Calculated properties

We ran harmonic transition-state theory on rev-vdW-DF2 on H₂* → 2 H* on Ni/Si-terminated NiSi(111) with 6.9 Cl atoms per nm² preadsorbed (simulation cell of 1.16 nm² in the surface plane) (remark: this method missed its lab check on clean surfaces' barriers; DFT didn't follow the whole path) and found that its log₁₀ of the forward rate constant k_f (s⁻¹) at 200 °C is 4.5, its log₁₀ of the forward rate constant k_f (s⁻¹) at 300 °C is 5.5, its log₁₀ of the forward rate constant k_f (s⁻¹) at 400 °C is 6.2 and its log10(reaction probability per collision from the gas) at 300 °C, site blocking by the layer ignored is -6.1. When the homogeneous gas reaction MoF₆ + GeH₃ → MoF₅ + GeH₃F (abstraction route) is calculated with PBE0-D3(BJ)//ωB97X-D3(BJ) (remark: the same calculation in ωB97M-V missed its lab check on transition metals' reaction enthalpies), the molar reaction enthalpy Δ_rH at T = 298 K is -162.0 kJ mol⁻¹.